compound  symmetry  case  experimental value  theory  remark  result
AuGeAs  C2  -  -  DFT (r2SCAN)  without LO-TO splitting  top optical phonon 260 cm-1
Mg2GeO4  Pnma  -  density = 4.04 g/cm³ (olivine)  DFT (r2SCAN)  -  energy above hull 18 meV/atom; cohesive energy 5.22 eV/atom; density 4.04 g/cm³
hemimorphite (Zn$_4$Si$_2$O$_7$(OH)$_2$·H$_2$O)  -  -  -  DFT (r2SCAN)  -  strongest infrared line 929 cm-1; strongest infrared line's intensity 1512 km/mol; total infrared intensity 10704 km/mol; highest polar longitudinal frequency 3727 cm-1
PaLaN$_2$Te  I4mm  evaluated at temperature T = 600 K  -  DFT (r2SCAN)  -  lattice thermal conductivity (a) 5.2 W/(m K); lattice thermal conductivity (b) 5.2 W/(m K); lattice thermal conductivity (c) 1.0 W/(m K)
AgHg2AlS4  I-42m  -  -  DFT (r2SCAN)  -  largest longitudinal e 0.73 C/m²; largest longitudinal d 15.7 pC/N; largest shear d 34.0 pC/N; size of hydrostatic d 0.0 pC/N; largest longitudinal g 99.7 mV m/N; largest thickness coupling k2 3.8 %
TaTi$_3$C$_4$  Pm-3m  -  -  DFT (r2SCAN)  -  mean linear thermal expansion (1000 K) 7.5 ppm/K; mean linear thermal expansion (1300 K) 7.6 ppm/K
corundum-type Tm$_2$S$_3$  -  -  -  DFT (r2SCAN)  -  highest phonon frequency 343 cm-1; mean phonon frequency 182 cm-1; Debye temperature of the mean phonon frequency 350 K; widest phonon gap 43 cm-1; zero point energy 33.9 meV/atom; isochoric specific heat at 298 K 0.266 J/(g K)
Nd$_3$Si$_2$S$_8$I  C2/c  -  -  DFT (r2SCAN)  -  rms displacement along one axis at 298 K (Nd) 0.098 Å; rms displacement along one axis at 298 K (Si) 0.089 Å; rms displacement along one axis at 298 K (S) 0.100 Å; rms displacement along one axis at 298 K (I) 0.140 Å